First-principles data

Q: What does HSE06 hybrid DFT give for Zn4STe3 [Cm, No. 8]?
A: The median energy of the optical transitions is 5.679 eV.

Q: What does GGA-PBEsol give for Ag substituting for Au (next to 8 Au and 6 Mg) in Mg2Au4Sn [C2/m] (1 in 24)?
A: The lattice constant a is 8.208 Å, the lattice constant b is 4.599 Å, the lattice constant c is 14.31 Å, the mean distance from the doped site to its 14 nearest neighbours is 3.010 Å and the change in volume per atom is -0.156 %.

Q: What does WC give for a nitrogen-for-oxygen substitution (N_{O}) (next to 2 Cd, 1 Mg and 1 Zn) in MgCdZn2O4 [Pm, No. 6] (N doping level: 12.5%)?
A: The net spin moment of the cell is 1 μB and the largest spin moment on one atom is 0.583 μB.

Q: What does r2SCAN meta-GGA give for neutral carbon in an interstitial position (C_{i}) in ZrPd14Au [P4/mmm, No. 123] (32-atom supercell)?
A: The density of states within about 0.4 eV of the Fermi level is 0.890 states/eV per atom.

Q: What does r2SCAN meta-GGA give for an arsenic-for-cobalt substitution (As_{Co}) (12-fold site) in Co2Al5 [P63/mmc, No. 194] (on 1 of 8 sublattice sites)?
A: The substitution energy is 3.00 eV.

Task: estimate the GGA-PBEsol result for a tungsten-for-hafnium substitution (W_{Hf}) in Hf2MoPt [P4/mmm, No. 123] (on 1 of 16 sublattice sites).
Answer: density of states within about 0.4 eV of the Fermi level 0.635 states/eV per atom

Q: What does r2SCAN meta-GGA give for a neutral Ge-on-Zn antisite (4-fold site) in Sr2Zn3Ga4Ge [P-4m2] (30-atom cell)?
A: The mean outward shift of the defect site's first shell of neighbours is 0.035 Å and the largest shift of a host atom is 0.111 Å.

Task: estimate the r2SCAN meta-GGA result for Ba2Cu2HfS5(010) [C2/m, No. 12] (film 7.8 angstroms in thickness).
Answer: surface energy 0.53 J/m2

Task: estimate the optB86b-vdW result for a hafnium-for-vanadium substitution (Hf_{V}) in vanadium aluminum carbide MAX phase [P63/mmc, No. 194] (on 1 of 16 sublattice sites) (remark: doubtful: it includes the strain energy of another functional's geometry).
Answer: substitution energy 0.26 eV

Task: estimate the r2SCAN meta-GGA result for a fluorine-for-oxygen substitution (F_{O}) (next to 2 Ti) in Sr3ScTi2O9 [P-3m1, No. 164] (on 1 of 18 sublattice sites).
Answer: density of states within about 0.4 eV of the Fermi level 0.286 states/eV per atom

Task: estimate the r2SCAN meta-GGA result for Ta2RuSi2 [C2/m].
Answer: volume 15.0 Å³/atom

Q: What does r2SCAN meta-GGA give for an indium-for-aluminum substitution (In_{Al}) (site 7 of 7) in Al7As5Sb2 [R3m, No. 160] (on 1 of 21 sublattice sites)?
A: The lattice constant a is 4.128 Å, the lattice constant c is 70.93 Å, the mean distance from the doped site to its 4 nearest neighbours is 2.684 Å and the change in volume per atom is 0.966 %.

Q: What does HSE06 hybrid DFT give for a neutral tungsten monovacancy (V_{W}) (site 4 of 6) in HfTiW14 [Cmmm, No. 65] (32-atom host supercell, chemical potentials taken from the elemental phases) (remark: doubtful: it includes the strain energy of another functional's geometry)?
A: The defect formation energy is 4.59 eV.

Task: estimate the r2SCAN meta-GGA result for Ra2Na3AgSi2S8 [P2, No. 3].
Answer: mean electron mass 0.32 m_e

Q: What does HSE06 hybrid DFT give for the (110) surface of Li2PtAl [F-43m] (12.7 Å film)?
A: The calculated band gap is 0.00 eV.

Task: estimate the EAM (force field) result for Co8NiPt2 [Cm].
Answer: volume 11.6 Å³/atom